crystal	symmetry	case	functional	density of electronic states g(E) within roughly 0.4 eV on either side of the Fermi level [states/eV per atom]
hexagonal Sb1 Sc1	No. 194	neutral Ar interstitial defect (Ar_{i}), 32 atoms/cell	OFR2	0.221